Calculations on silicon-alloyed rutile TiO$_{2}$ containing 2 Si in place of Ti per 8 formula units (one special quasirandom structure, stress-free, Cm, axes referred to ideal rutile with a ≤ b, single-domain state at 0 K, strain held fixed) with DFT (LDA) (remark: the same calculation in r2SCAN+rVV10 missed its lab check; the cell is polar, so this may be a frozen ferroelectric's response; its symmetry isn't settled; undoped rutile TiO2 comes out much too soft) yield a b-axis large-signal dielectric constant κ for a ±1 MV/cm field swing of 102, a ΔP$_{b}$ at 1 MV/cm (stiffer polarity) of 8.32 μC/cm2, a volumetric capacitive energy density at 1 MV cm⁻¹ along b, for the field sign giving the smaller induced polarization of 3.30 J/cm³, an induced polarisation along the b axis at 1 MV/cm (softer polarity) of 9.51 μC/cm2 and an energy stored per unit volume in a 1 MV/cm field along the softer of the ±b directions of 3.94 J/cm³.

With DFT-PBEsol, we obtain for rutile-structured TiO$_{2}$ with Al-for-Ti and F-for-O substitutions (1 and 1, respectively, per 8-f.u. supercell) (fully strained single-domain (101) epilayer on MoO$_{2}$, lowest-energy configuration sampled, SG P1, axes as in ideal rutile, at 0 K and constant strain) (remark: the same calculation in r2SCAN+rVV10 missed its lab check; functionals disagree on how polar it is; for one orientation of the dopants; the cell is polar, so this may be a frozen ferroelectric's response; undoped rutile TiO2 comes out much too soft) a large-signal out-of-plane permittivity over ±1 MV/cm of 96.5, an out-of-plane ΔP at 1 MV/cm (stiffer polarity) of 7.49 μC/cm2 and an electrostatic energy density stored at 1 MV/cm in the dielectrically stiffer direction along the film normal of 3.62 J/cm³.